According to r2SCANh, Rb$_2$PdAu$_2$C$_4$N$_4$ in No. 2 has a calculated min. direct gap of 3.16 eV, a calculated fundamental gap including spin–orbit effects of 2.93 eV, a mass density of 4.66 g cm⁻³ and an energy above the lowest-energy combination of other phases of 269 meV atom⁻¹.
According to DFT-HSE06, CrFe$_3$O$_6$ in No. 7 has a calculated min. direct gap of 3.24 eV, a mass density of 5.28 g cm⁻³ and an energy above the lowest-energy combination of other phases of 7 meV atom⁻¹.
According to DFT-HSE06, CsLiF2 in C2/c has a calculated min. direct gap of 8.43 eV, a mass density of 4.06 g cm⁻³ and an energy above the lowest-energy combination of other phases of -12 meV atom⁻¹.
At the DFT-HSE06 level, CaMg2F6 in P63/mcm shows a calculated min. direct gap of 9.51 eV.
According to r2SCAN+D4, P$_4$S$_{14}$ in No. 1 has a calculated min. direct gap of 1.78 eV.
At the DFT-HSE06 level, AlMgNaF$_6$ in No. 146 shows a calculated min. direct gap of 9.63 eV.
At the r2SCAN+U+rVV10 level, ZnFeOCl3 in P-4m2 shows a calculated min. direct gap of 2.00 eV.
At the DFT-HSE06 level, BaThCl6 in P-6 shows a calculated min. direct gap of 5.42 eV.
According to DFT-HSE06, Tl3(SO4)F in Fm-3m has a calculated min. direct gap of 4.16 eV.
According to DFT-HSE06, Na2LuBiO4 in I-4m2 has a calculated min. direct gap of 2.59 eV, a mass density of 7.39 g cm⁻³ and an energy above the lowest-energy combination of other phases of 56 meV atom⁻¹.
According to r2SCANh, TiCa$_2$O$_4$ in No. 227 has a calculated min. direct gap of 5.57 eV, a mass density of 3.41 g cm⁻³ and an energy above the lowest-energy combination of other phases of 90 meV atom⁻¹.
According to DFT-HSE06, Ca2IrH5 in P4/nmm has a calculated min. direct gap of 1.58 eV.
At the DFT-HSE06 level, CdHgP$_4$N$_8$ in No. 81 shows a calculated min. direct gap of 4.41 eV.
At the DFT-r2SCAN level, K2NaBF6 in Fm-3m shows a calculated min. direct gap of 8.07 eV.
At the DFT-HSE06 level, K2Pt3S4 in Fmmm shows a calculated min. direct gap of 2.45 eV.
At the DFT-HSE06 level, As2O2Cl6 in P21/c shows a calculated min. direct gap of 4.17 eV.
According to DFT-HSE06, Zn$_3$K$_2$Te$_4$ in No. 134 has a calculated min. direct gap of 2.21 eV.
At the DFT-HSE06 level, RbAuS in Cmcm shows a calculated min. direct gap of 3.10 eV, a mass density of 5.48 g cm⁻³ and an energy above the lowest-energy combination of other phases of -28 meV atom⁻¹.
At the r2SCAN+rVV10 level, TiTl$_2$F$_6$ in No. 225 shows a calculated min. direct gap of 4.11 eV.
According to r2SCAN+U, Mn$_2$CdO$_3$ in No. 44 has a calculated min. direct gap of 0.15 eV.
According to DFT-r2SCAN, Hf5Sn2Te3S9 in Cm has a calculated min. direct gap of 0.78 eV.
At the DFT-HSE06 level, AgVCl6 in C2/c shows a calculated min. direct gap of 1.57 eV.
At the DFT-HSE06 level, SnO (tin monoxide) in No. 185 shows a calculated min. direct gap of 2.20 eV. As measured, SnO (P4/nmm) has a smallest direct gap of 2.5 eV.
According to DFT-HSE06, ZnAg$_2$GeTe$_4$ in No. 82 has a calculated min. direct gap of 0.90 eV.
According to DFT-PBE, FeSrH$_8$ in No. 137 (spin-unpolarized) has a calculated min. direct gap of 2.31 eV.
At the DFT-HSE06 level, SrCa3Si2 in I-42d shows a calculated min. direct gap of 0.93 eV.
According to DFT-HSE06, PdCs$_2$S$_2$ in No. 71 has a calculated min. direct gap of 2.64 eV.
At the r2SCAN+U level, PdMnNd$_2$O$_6$ in No. 14 (remark: 4f levels left out) shows a calculated min. direct gap of 0.72 eV.
At the r2SCAN+rVV10 level, VAg$_2$KS$_4$ in No. 28 shows a calculated min. direct gap of 0.91 eV.
According to r2SCAN+U, MnNiK$_2$F$_6$ in No. 139 has a calculated min. direct gap of 3.90 eV.
According to r2SCAN+rVV10, CuPb$_4$O$_5$ in No. 75 has a calculated min. direct gap of 1.08 eV.
According to r2SCAN+U, KV2O4 in P21/m has a calculated min. direct gap of 0.47 eV.